Compound & Symmetry & Method & Remark & Energy of mixing ΔE$_{mix}$ (reference states: Cs$_2$CaTe$_2$ and Cs$_2$CaS$_2$, both in space group Ibam) [meV atom⁻¹] \\
\hline
orthorhombic Cs$_2$CaTeS & Ima2, orthorhombic & r²SCAN & doubtful: the cell and its end members may not have kept one structure & 10.10 \\